With r2SCAN, we obtain for HfTiGe in P4/nmm (biaxially strained by +3% in the (110) plane, cell otherwise fixed) a density of states N(E) averaged over approximately E$_{F}$ ± 0.2 eV of 0.780 states/eV per atom, an energy difference ΔE with respect to the unstrained lattice of 32.49 meV atom⁻¹ and a mean biaxial stress (tension positive) of 9.368 GPa.